Calculations on the surface-bound O atom on a slab of NiAl(110) with Al and Ni in the top layer (oxygen coverage of 1.4 nm⁻², most stable position) with rev-vdW-DF2 yield a largest displacement of a host atom of 0.16 Å and a strain energy of the host lattice of 0.17 eV.
Calculations on the transition state for diffusion of H into the Si-terminated tetragonal MoSi2(112) surface (the most weakly bound atom of an adsorbed layer of 9.7 H atoms/nm² (8 per cell), with the others left on the surface, between its most stable site up to 2.15 Å deep and that 2.15 to 4.3 Å deep) with rev-vdW-DF2 yield a largest displacement of a host atom (in the cell, from all its H atoms together) of 0.61 Å and a strain energy of the host lattice (in the cell, from all its H atoms together) of 0.85 eV.
Calculations on the transition state for diffusion of O into the Si-terminated C54-TiSi2(111) surface (axes a < b < c, the most weakly bound atom of an adsorbed layer of 10.3 O atoms/nm² (7 per cell), with the others left on the surface, between its most stable site on the surface and that up to 2.15 Å deep) with rev-vdW-DF2 (remark: the clean surface is partly reconstructed) yield a largest displacement of a host atom (in the cell, from all its O atoms together) of 1.67 Å and a strain energy of the host lattice (in the cell, from all its O atoms together) of 5.43 eV.
Calculations on an adatom of sulfur on the (111)-oriented iridium surface (sulfur coverage of 1.7 nm⁻², most stable position) with rev-vdW-DF2 yield a largest displacement of a host atom of 0.09 Å and a strain energy of the host lattice of 0.19 eV.
With rev-vdW-DF2, we obtain for B in a subsurface interstitial site of stepped Mo(321) (B coverage of 1.8 atoms/nm², most favorable site at most 2.15 Å beneath the surface) a largest displacement of a host atom of 0.75 Å and a strain energy of the host lattice of 1.57 eV.
With rev-vdW-DF2, we obtain for subsurface interstitial Cl under the Ni/Si-terminated NiSi(010) surface (axes b < a < c, 1.7 Cl atoms/nm², most stable site 2.15 to 4.3 Å deep) (remark: a host atom moved far off its site; metastable, as a structure with a displaced host atom lies over 1 eV lower) a largest displacement of a host atom of 1.46 Å and a strain energy of the host lattice of 3.92 eV.
With rev-vdW-DF2, we obtain for the saddle-point configuration for an inward N hop at the (Al,Sc)-terminated Al$_3$Sc(111) surface (4.6 N/nm² (4/cell), weakest-bound adatom, surface ↔ subsurface (≤ 2.15 Å deep), most stable site of each, rest on the surface) a largest displacement of a host atom (in the cell, from all its N atoms together) of 1.12 Å and a strain energy of the host lattice (in the cell, from all its N atoms together) of 1.53 eV.
Calculations on subsurface N interstitial in Ru(0001) (N coverage 5.2 atoms/nm² (3 per cell), most weakly bound atom at its most stable subsurface site within 2.15 Å of the surface, the rest staying adsorbed) with rev-vdW-DF2 yield a largest displacement of a host atom (in the cell, from all its N atoms together) of 0.76 Å and a strain energy of the host lattice (in the cell, from all its N atoms together) of 2.53 eV.